Formula; Space group; Theory; Result
LaAg3Ga; Cm; r²SCAN; "CIE L* 81; redness (a*) 1; CIE b* 11; chroma in the CIE L*a*b* colour space 11"
Fe2VGa; P4/mmm; r²SCAN; ρλ along the worst axis 68.1 ×10⁻¹⁶ Ω m²